Computed values

* non-crystalline In–Ga–Zn oxide with [In]:[Ga]:[Zn] = 1:3:2, O atom (neighbours Ga at 1.86 Å (which has 5 O), Ga at 1.89 Å (4 O), Zn at 2.02 Å (4 O); 2.46 Å from the defect) at interstitial H (charge 0; as H on metal; nearest metals Zn at 1.8 Å, Ga at 2.4 Å, Ga at 2.6 Å, Ga at 3.1 Å and Ga at 3.3 Å): HSE06 on r2SCAN geometries (remark: a learned potential made the glass; this form is never the stable one in HSE06) atomic s spin population ρ_s in the PAW sphere 0.004 electrons, p-orbital spin population in the atom's PAW sphere 0.046 electrons
* amorphous In-Zn-O with In:Zn = 1:1, O atom (neighbours Zn at 1.91 Å (which has 4 O), Zn at 2.06 Å (4 O), In at 2.10 Å (5 O), In at 2.27 Å (6 O); H at 2.20 Å; 2.2 Å from the defect) at interstitial H (charge 0; as H on metal; nearest metals Zn at 1.6 Å, Zn at 1.9 Å, In at 2.4 Å, Zn at 3.1 Å and Zn at 3.2 Å): r2SCAN (remark: a learned potential made the glass; the structure isn't a minimum in HSE06; this form is never the stable one in HSE06) atomic s spin population ρ_s in the PAW sphere 0.003 electrons, p-orbital spin population in the atom's PAW sphere 0.109 electrons
* amorphous Ga2O3, Ga atom (neighbours O at 1.85, 1.90, 1.93, 1.96 and 2.13 Å; nearest metal Ga at 2.78 Å; 4.44 Å from the defect) at an O vacancy (charge +1; the missing O was bonded to 2 Ga; nearest metals Ga at 1.8 Å, Ga at 1.9 Å, Ga at 2.6 Å, Ga at 3.6 Å and Ga at 3.6 Å): HSE06 on r2SCAN geometries (remark: a learned potential made the glass; the structure isn't a minimum in HSE06; this form is never the stable one in HSE06) atomic s spin population ρ_s in the PAW sphere 0.002 electrons, p-orbital spin population in the atom's PAW sphere 0.001 electrons, atomic d spin population ρ_d within the PAW radius 0.001 electrons
* low-density non-crystalline InGaZnO4 (mass density 4.75 g/cm³), Ga atom (neighbours O at 1.86, 1.89, 1.92, 1.97 and 2.05 Å; nearest metal Ga at 2.75 Å; 4.2 Å from the defect) at interstitial H (charge 0; as H on metal; nearest metals Zn at 1.6 Å, Ga at 3.5 Å, Ga at 4.1 Å, Ga at 4.2 Å and In at 4.4 Å): LAK on r2SCAN geometries (remark: a learned potential made the glass; this form is never the stable one in HSE06) atomic s spin population ρ_s in the PAW sphere -0.002 electrons, p-orbital spin population in the atom's PAW sphere -0.002 electrons, atomic d spin population ρ_d within the PAW radius 0.000 electrons
* amorphous In-Ga-O with In:Ga = 1:1, Ga atom (neighbours O at 1.82, 1.83 and 1.85 Å; H at 1.61 Å; nearest metal Ga at 3.18 Å; 1.61 Å from the defect) at an O vacancy holding one H (charge 0; as H on metal; the missing O was bonded to 3 Ga; nearest metals Ga at 1.8 Å, In at 2.0 Å, Ga at 2.7 Å, Ga at 3.3 Å and Ga at 3.4 Å): LAK on r2SCAN geometries (remark: a learned potential made the glass; this form is never the stable one in HSE06) atomic s spin population ρ_s in the PAW sphere 0.002 electrons, p-orbital spin population in the atom's PAW sphere 0.004 electrons, atomic d spin population ρ_d within the PAW radius 0.001 electrons
* non-crystalline In–Ga–Zn oxide with [In]:[Ga]:[Zn] = 4:2:3, In atom (neighbours O at 2.03, 2.08, 2.09 and 2.54 Å; nearest metal Ga at 3.05 Å; 1.94 Å from the defect) with the most spin in its sphere at an O vacancy (charge +1; the missing O was bonded to 2 In and 2 Zn; nearest metals In at 1.9 Å, Zn at 2.2 Å, In at 2.3 Å, Zn at 2.6 Å and In at 3.4 Å): HSE06 on r2SCAN geometries (remark: a learned potential made the glass; this form is never the stable one in HSE06) atomic s spin population ρ_s in the PAW sphere 0.093 electrons, p-orbital spin population in the atom's PAW sphere 0.072 electrons, atomic d spin population ρ_d within the PAW radius 0.007 electrons
* non-crystalline In–Ga–Zn oxide with [In]:[Ga]:[Zn] = 1:3:6, Zn atom (neighbours O at 1.93, 2.00, 2.15 and 2.17 Å; H at 1.73 Å; nearest metal Ga at 2.74 Å; 1.73 Å from the defect) at an O vacancy holding one H (charge 0; as H on metal; the missing O was bonded to 2 Ga and 1 Zn; nearest metals Ga at 1.8 Å, Zn at 2.0 Å, Ga at 2.4 Å, Zn at 2.5 Å and Zn at 3.1 Å): r2SCAN (remark: a learned potential made the glass; it may ionize in a larger cell; this form is never the stable one in HSE06) atomic s spin population ρ_s in the PAW sphere 0.016 electrons, p-orbital spin population in the atom's PAW sphere 0.017 electrons, atomic d spin population ρ_d within the PAW radius 0.011 electrons
* amorphous In-Ga-Zn oxide (In:Ga:Zn = 1:1:4), In atom (neighbours O at 2.07, 2.12, 2.20, 2.25, 2.39 and 2.57 Å; nearest metal Zn at 3.11 Å; 3.91 Å from the defect) at an O vacancy holding two H (charge +1; as two H on metals; the missing O was bonded to 2 In and 2 Zn; nearest metals Zn at 2.0 Å, In at 2.0 Å, Zn at 2.2 Å, In at 2.9 Å and Ga at 3.0 Å): LAK on r2SCAN geometries (remark: a learned potential made the glass; the structure isn't a minimum in HSE06; this form is never the stable one in HSE06) atomic s spin population ρ_s in the PAW sphere -0.002 electrons, p-orbital spin population in the atom's PAW sphere -0.001 electrons, atomic d spin population ρ_d within the PAW radius 0.001 electrons
* amorphous Ga-Zn-O with Ga:Zn = 5:1, Ga atom (neighbours O at 1.86, 1.87 and 1.91 Å; H at 2.18 Å; nearest metal Ga at 3.07 Å; 1.7 Å from the defect) with the most spin in its sphere at an O vacancy holding one H (charge 0; as H on metal; the missing O was bonded to 3 Ga; nearest metals Ga at 1.7 Å, Ga at 1.8 Å, Ga at 2.0 Å, Ga at 3.2 Å and Ga at 3.5 Å): r2SCAN (remark: a learned potential made the glass; this form is never the stable one in HSE06) atomic s spin population ρ_s in the PAW sphere 0.118 electrons, p-orbital spin population in the atom's PAW sphere 0.087 electrons, atomic d spin population ρ_d within the PAW radius 0.006 electrons
* amorphous In-Zn oxide (In:Zn = 1:5), Zn atom (neighbours O at 1.95, 2.01, 2.03 and 2.15 Å; nearest metal Zn at 2.79 Å; 3.93 Å from the defect) at interstitial H (charge 0; as H on metal; nearest metals Zn at 1.7 Å, Zn at 1.7 Å, Zn at 2.4 Å, Zn at 2.7 Å and Zn at 2.8 Å): LAK on r2SCAN geometries (remark: a learned potential made the glass; this form is never the stable one in HSE06) atomic s spin population ρ_s in the PAW sphere -0.002 electrons, p-orbital spin population in the atom's PAW sphere 0.000 electrons, atomic d spin population ρ_d within the PAW radius 0.007 electrons
* non-crystalline In–Ga–Zn oxide with [In]:[Ga]:[Zn] = 3:1:1, H atom (neighbours Zn at 1.82 Å (which has 3 O), Zn at 1.98 Å (4 O); nearest O at 2.49 and 2.70 Å) with the most spin in its sphere at an O vacancy holding two H (charge +1; as two H on metals; the missing O was bonded to 1 In and 3 Zn; nearest metals Zn at 2.0 Å, Zn at 2.1 Å, In at 2.2 Å, Zn at 2.8 Å and Zn at 3.3 Å): HSE06 on r2SCAN geometries (remark: a learned potential made the glass; the structure isn't a minimum in HSE06; this form is never the stable one in HSE06) atomic s spin population ρ_s in the PAW sphere 0.205 electrons
* amorphous Ga-Zn-O with Ga:Zn = 1:5, Zn atom (neighbours O at 1.94, 1.95, 2.00 and 2.08 Å; nearest metal Ga at 2.84 Å; 4.69 Å from the defect) at an O vacancy (charge +1; the missing O was bonded to 1 Ga and 3 Zn; nearest metals Ga at 1.7 Å, Zn at 1.9 Å, Zn at 2.5 Å, Zn at 2.7 Å and Ga at 3.2 Å): LAK on r2SCAN geometries (remark: a learned potential made the glass; this form is never the stable one in HSE06) atomic s spin population ρ_s in the PAW sphere 0.002 electrons, p-orbital spin population in the atom's PAW sphere 0.001 electrons, atomic d spin population ρ_d within the PAW radius 0.002 electrons